Simulation summary

the aqueous cleavage of the Ge-O bond of Ge(OH)3-OSi(OH)3 (a cluster model of SiGe's oxide) by OH⁻, 3 further explicit waters, etchant at 1 mol/L, associative path by ωB97M-V/SMD//B3LYP-D4 (remark: this method missed its lab check) → ΔE‡_elec(gas) contribution to ΔG‡ (25 °C) 20.2 kJ mol⁻¹, continuum solvation component of the Gibbs free energy barrier at 25 °C 12.1 kJ mol⁻¹, zero-point energy contribution to the Gibbs free energy of activation at 25 °C -1.8 kJ mol⁻¹, thermal enthalpy term in the activation free energy at 25 °C -2.1 kJ mol⁻¹, contribution of the entropy of activation to ΔG‡ at 25 °C (−TΔS‡) 3.0 kJ mol⁻¹
H adatom on the Al-terminated Al3Ta(110) surface, the most weakly bound atom of an adsorbed layer of 10.0 H atoms/nm² (7 per cell), with the others left on the surface, most stable site by rev-vdW-DF2 → wavenumber ν̃ of the lowest of three localised hydrogen vibrations in a static lattice 564 cm-1, ν_mid(H) (middle of 3 modes, fixed host) 867 cm-1, vibrational wavenumber of H in the frozen host (highest of its three modes) 1142 cm-1
Mo(110)/Cu(111) (bcc/fcc) contact with an interlayer of 7.8 C atoms per nm², listed from the bottom up, matched at 11:14 surface cells, strained by up to 1.7%, each crystal's close-packed rows turned from the last one's by 4° by r2SCAN + Landauer transport (remark: this method missed its lab check on sharp joins of pure metals; an idealized interface; a lower structure may exist) → specific resistance 1.20 fΩ m², mean reflection coefficient for electrons arriving from the bottom Mo layer 58.4 %, mean probability of electron backscattering into the upper Cu for incidence from that side 57.0 %, areal Landauer conductance 0.4799 ×10¹⁵ S/m²
gas-phase dissociative electron attachment e⁻ + WMe4 → WMe3⁻ + CH3 by r2SCAN-D4//ωB97X-D3(BJ) (remark: not checked against measurements) → thermochemical threshold at 0 K 2.65 eV
hydrogen-free a-SiOC containing 9 at.% carbon (Si42C10O64 cell), one Ar atom, at one cell's lowest site, centred 3.33 Å from the nearest atom of the undisturbed glass, closest contact Ar to O 3.33 Å by PBE0-D3(BJ) on r2SCAN+rVV10 geometries (remark: not checked against measurements; the glass is a bond-switching model) → ΔE_sol (free gas → dissolved state, negative if exothermic) -0.24 eV
Lu5Si3 [P63/mcm], r2SCAN structure by PBEsol + Boltzmann transport with a constant relaxation time (remark: the same calculation in r2SCAN missed its lab check on Hall coefficients for a constant mean free path) → ordinary Hall coefficient R0 at 295 K in a weak field parallel to a (negative for electron-like carriers) -17.5 ×10⁻¹⁰ m³/C, normal Hall coefficient at 295 K in a weak magnetic field parallel to c (negative for n-type conduction) -33.4 ×10⁻¹⁰ m³/C, ordinary ⟨RH⟩ (295 K, B → 0, orientation average) -22.8 ×10⁻¹⁰ m³/C
an extra Tl atom in amorphous InGaZnO4, Fermi level at mid-gap by DFT-r2SCAN (remark: not checked against measurements; a learned potential made the glass; the cell was lower at charge +2, which isn't counted; charge or spin leaves the guest in some cells) → thermodynamically stable charge state 1 e
Si(100)(2×1)-H, one H atop each dimer atom, etch step (*Si)2(*SiH)Si(OH) + H2O(g) + H2O(g) → (*Si)(*SiH)Si(OH)2 + *SiH + H2O(g) (H2O breaking the Si-Si back bond, with a second H2O as the proton's relay), 1.18 nm² cell by rev-vdW-DF2//r2SCAN+rVV10 (remark: not checked against measurements) → combined adsorption energy of the two reactant molecules before reaction (negative = exothermic) -0.87 eV, E_rxn, isolated reactants to isolated products -0.28 eV, ΔE_rxn (separated reactants → separated products, most favourable site found) -0.33 eV, reaction energy with products still adsorbed, relative to the separated reactants -0.64 eV, desorption energy of the gaseous reaction product 0.36 eV
aqueous oxidation of the Si-Si bond of SiH2(OH)-Si(GeH3)3 (a cluster model of SiGe) by HO2⁻, 3 further explicit waters, etchant at 1 mol/L, multistep oxidation by ωB97M-V/C-PCM//B3LYP-D4 (remark: this method missed its lab check) → ΔG of the reactant complex vs. separated reactants (25 °C) -12.3 kJ mol⁻¹, Gibbs energy of activation Δ‡G for TS1 measured from the isolated reactants (formation of the Si-O bond, 25 °C) 13.1 kJ mol⁻¹, Gibbs free energy of the intermediate (adduct) relative to the separated reactants at 25 °C -10.2 kJ mol⁻¹, ΔG(25 °C) for separated reactants → TS2 (Si–Si and O–O cleavage with Si–O formation and H transfer) -6.9 kJ mol⁻¹, ΔGPC relative to isolated reactants (T = 25 °C) -516.4 kJ mol⁻¹
bare Cu(111), H2O adsorbed on a full inhibitor layer of ethanol (bound by EtOH → C2H5O* + ½ H2; 4.7 per nm²), 1.48 nm² cell by optB88-vdW//r2SCAN+rVV10 (remark: r2SCAN+rVV10 missed its lab check on layers' densities and losses; includes a rearrangement of the surface) → molecular adsorption energy (negative if bound) -0.49 eV
the gas-phase dissociation CHClI⁻ → CHI + Cl⁻ by ωB97M-V//ωB97X-D3(BJ) (remark: not checked against measurements; a ground state's spin is unsure) → D(0 K) 1.81 eV
single Mo adatom on Co(0001) with Pd in a quarter of its top layer by transition-state theory on RPBE (remark: not checked against measurements; functionals disagree on its spin; the added element's arrangement is assumed; the prefactor is assumed, and may be tenfold off) → adatom-surface atom exchange rate per path at 25 °C 3e-11 s⁻¹, adatom-surface atom exchange rate per path at 100 °C 1.5e-06 s⁻¹, adatom-surface atom exchange rate per path at 250 °C 0.36 s⁻¹, adatom-surface atom exchange rate per path at 400 °C 340 s⁻¹
sapphire (aluminium oxide), complex formed by N on the O site and C on the O site, charge +1, spin 1, about C1 symmetry, nucleus: Al with 5 O at 1.84 to 2.00 Å and 1 C at 2.14 Å, 2.14 Å from the atom with the most spin by r2SCAN on HSE06 geometries (remark: the ground state is unsure; the sign means little, as η is near 1) → e²qQ/h of ²⁷Al 2.75 MHz
Si-terminated bare CoSi2(111) surface (outermost trilayer Si-Co-Si), surface Co atom (bonded to H and 7 Si; 0.6 Å below the adsorbate-free surface's top heavy atom) beside reacted AlH3(NMe3) (split into C3H11AlN (on Co and Si) and H (on Co)), coverage 0.91 per nm² by PBEsol ΔSCF on r2SCAN+rVV10 geometries (remark: its lab check passed, but had no case like this; other products may be lower) → XPS chemical shift of Co 2p3/2 from the substrate component -0.06 eV
F atom transfer from adsorbed SiHF to the Si-terminated NiSi2(111) surface, leaving SiH* by harmonic transition-state theory on r2SCAN+rVV10//rev-vdW-DF2 (remark: the same calculation in rev-vdW-DF2 missed its lab check on barriers) → log10 of the rate constant of the forward reaction in s⁻¹ at 200 °C 6.3, log10 of the rate constant of the forward reaction in s⁻¹ at 300 °C 7.4, log10 of the rate constant of the forward reaction in s⁻¹ at 400 °C 8.1, log10 of the reverse rate constant in s⁻¹ at 300 °C, per site at unit coverages 4.1
reduced-density amorphous InGaZnO4 (ρ = 5.53 g cm⁻³), O atom (bonded to 1 In, 1 Ga and 1 Zn; 3.06 Å from the defect) at an O vacancy (charge +2; the missing O was bonded to 1 In, 1 Ga and 1 Zn; nearest metals Ga at 1.8 Å, Zn at 1.8 Å, In at 2.2 Å, Zn at 2.8 Å and Zn at 3.3 Å) by HSE06 on r2SCAN geometries (remark: such values missed their lab check; a learned potential made the glass) → electric quadrupole coupling constant C_Q of the O-17 nucleus 4.51 MHz